At the r2SCAN level, the (v_{N}–O_{N}) defect complex in Si₂N₂O (disilicon dinitride oxide) (space group Cmc2₁, no. 36) (net charge 0 e) (remark: the vacancy's electrons may be shared out unevenly) shows a Bader charge of one Si atom 3.6 Å from the defect center of 3.12 e, an average partial charge from Bader analysis of 2 nitrogen atoms 3.6 Å away from the defect center of -2.30 e, a Bader charge of one O atom 3.8 Å from the defect center of -1.64 e, a Bader charge of one N atom 4.1 Å from the defect center of -2.31 e, a Bader charge of one N atom 4.2 Å from the defect center of -2.30 e and a Bader charge of one N atom 6.1 Å from the defect center of -2.31 e.
At the r2SCAN level, v_{O} in alpha-quartz silica (charge +2, atom: Si with 3 O at 1.54 to 1.56 Å, 2.2 Å from the defect) shows a ground-state Bader charge of Si of 3.15 e and a shift in the QTAIM atomic charge of Si from its value in the defect-free crystal of -0.08 e.
At the r2SCAN on r2SCAN+rVV10 geometries level, a Si atom (in CH3Cl2Si; bonded to C and 2 Cl, and to Si of the surface) of reacted SiMeCl3 (split into CH3Cl2Si (on Ni and Si) and Cl (on Si)) on bare (010) surface of NiSi (space group Pnma, b < a and b < c) (areal coverage of 0.89 per square nanometer) (remark: the thin slab distorts; the surface is metastable, as it has a lower form; other products may be lower) shows a Bader charge on Si in the ground state of 1.84 e, a q_Bader(Si) with the core hole (hole charge included) of 1.08 e and an adsorbate Bader electron gain in the core-hole state (overstates charge transfer) of 0.86.
According to r2SCAN, the (v_{Si}–v_{N}) defect complex in beta-silicon nitride (charge -1, on the N site with 3 Si at 1.73 Å and the N site with 3 Si at 1.73 to 1.74 Å, atom: Si with 3 N at 1.76 to 1.78 Å, 1.6 Å from the defect) (remark: the vacancy's electrons may be shared out unevenly) has a ground-state Bader charge of Si of 2.23 e and a shift in the QTAIM atomic charge of Si from its value in the defect-free crystal of -0.85 e.
At the r2SCAN on r2SCAN+rVV10 geometries level, a surface Si atom (bonded to H and 2 Si, and to C of the adsorbate; 0.1 Å above the adsorbate-free surface's top heavy atom; one of 2 alike) beside reacted NiCp2 (inserted into a surface Si-Si bond) on H-covered Si(100)-p(2×1) with all dimers doubly occupied (one H per dimer Si) (areal coverage of 0.85 per square nanometer) (remark: other products may be lower) shows a Bader charge on Si in the ground state of 1.30 e and a q_Bader(Si) with the core hole (hole charge included) of -0.06 e.
According to r2SCAN on r2SCAN+rVV10 geometries, a surface Si atom (bonded to H, 3 Co and 3 Si, and to Si of the adsorbate; 0.1 Å below the adsorbate-free surface's top heavy atom) beside reacted SiH2Cl2 (split into ClH2Si (on Co and Si) and Cl (on Co and Si)) on clean CoSi₂(111) with the surface stacking sequence Si/Co/Si (areal coverage of 0.91 per square nanometer) (remark: other products may be lower) has a Bader charge on Si in the ground state of 0.91 e and a q_Bader(Si) with the core hole (hole charge included) of -0.16 e.
At the r2SCAN on r2SCAN+rVV10 geometries level, a Si atom (in Cl2Si; bonded to 2 Cl, and to 2 Ru of the surface) of reacted SiHCl3 (split into Cl2Si (on Ru), H (on Ru) and Cl (on Al and Ru)) on clean (110)-oriented RuAl surface (areal coverage of 1.00 per square nanometer) (remark: other products may be lower) shows a Bader charge on Si in the ground state of 1.69 e, a q_Bader(Si) with the core hole (hole charge included) of 0.77 e and an adsorbate Bader electron gain in the core-hole state (overstates charge transfer) of 1.47.
According to r2SCAN, the (v_{C}–F_{C}) defect complex in 4H-silicon carbide (4H structure, charge state -1, at the carbon site coordinated by 4 silicon atoms at 1.89 Å) has a Bader charge of one Si atom 1.0 Å from the defect center of 1.22 e, an average partial charge from Bader analysis of 2 carbon atoms 2.3 Å away from the defect center of -2.55 e, a Bader charge of one Si atom 2.5 Å from the defect center of 2.11 e, a 2-atom average QTAIM charge for the lower-valued of 2 kinds of Si site 2.6 Å from the defect centre of 1.81 e, a Si QTAIM charge (single atom, 2.6 Å from the defect centre, higher-valued of 2 site types there) of 2.05 e and a Bader charge of one C atom 3.1 Å from the defect center of -2.77 e.
According to r2SCAN on r2SCAN+rVV10 geometries, a Si atom (in SiH3; bonded to 3 H, and to 2 Hf of the surface) of reacted Si2H6 (split into SiH3 (on O) and SiH3 (on Hf)) on bare m-HfO₂(1̄11) surface (areal coverage of 0.76 per square nanometer) (remark: other products may be lower) has a Bader charge on Si in the ground state of 1.43 e, a q_Bader(Si) with the core hole (hole charge included) of 0.93 e and an adsorbate Bader electron gain in the core-hole state (overstates charge transfer) of 0.33.
At the r2SCAN level, interstitial Si in amorphous TaN (relaxed from the largest voids, site-averaged) (remark: a learned potential made the glass) shows a net Bader charge on Si at the saddle point of the lowest-barrier jump of 0.74 e, an atomic volume of Si from Bader analysis, saddle point of the easiest hop of 13.0 Å^3, a magnetic moment of Si at the saddle point of the jump with the lowest migration barrier of 0.0 μ_B and a dNN(Si) at the saddle point of the lowest-barrier hop of 1.84 Å.
At the r2SCAN on r2SCAN+rVV10 geometries level, a Si atom (bonded to N and 3 C) of intact adsorbed SiMe3(NMe2) on (111) surface of iridium with 25% of its fcc hollows occupied by oxygen in a 2×2 superstructure (areal coverage of 0.98 per square nanometer) (remark: at best metastable, as a reacted form is lower) shows a Bader charge on Si in the ground state of 2.85 e.
According to r2SCAN on r2SCAN+rVV10 geometries, a surface Si atom (bonded to 3 Ge, and to S of the adsorbate; 0.5 Å below the adsorbate-free surface's top heavy atom) beside reacted H2S (split into SH (on Si) and H (on Ge)) on pristine Si₀.₅Ge₀.₅(100) with buckled dimers in a p(2×2) arrangement (areal coverage of 0.82 per square nanometer) (remark: one random arrangement of the alloy; other products may be lower) has a Bader charge on Si in the ground state of 0.90 e and a q_Bader(Si) with the core hole (hole charge included) of -0.10 e.
According to r2SCAN on r2SCAN+rVV10 geometries, a Si atom (bonded to 4 O) of intact adsorbed Si(OEt)4 on bare Rh(111) (coverage 1.01 per nm²) has a Bader charge on Si in the ground state of 3.19 e.
At the r2SCAN level, Si on W's site in amorphous W4N (mean over sites) (remark: a learned potential made the glass) shows an atoms-in-molecules (AIM) charge on Si of -0.41 e, a Bader volume of Si of 14.8 Å^3, a Si magnetic moment of 0.0 μ_B and a distance from Si to its nearest neighbor of 2.49 Å.
According to r2SCAN on r2SCAN+rVV10 geometries, a Si atom (in C5H15N2Si; bonded to 2 N and C, and to 2 Mo of the surface) of reacted SiMe2(NMe2)2 (split into C5H15N2Si (on Mo) and CH3 (on Mo)) on bare Mo(110) surface (areal coverage of 0.89 per square nanometer) (remark: other products may be lower) has a Bader charge on Si in the ground state of 1.92 e, a q_Bader(Si) with the core hole (hole charge included) of 1.46 e and an adsorbate Bader electron gain in the core-hole state (overstates charge transfer) of 0.84.
At the r2SCAN on r2SCAN+rVV10 geometries level, a Si atom (in SiH; bonded to H, and to 4 W of the surface) of reacted SiH2Cl2 (split into SiH2 (on W) and 2 × Cl (on W)) on bare W(110) surface (areal coverage of 0.88 per square nanometer) (remark: other products may be lower) shows a Bader charge on Si in the ground state of 0.76 e, a q_Bader(Si) with the core hole (hole charge included) of -0.10 e and an adsorbate Bader electron gain in the core-hole state (overstates charge transfer) of 1.54.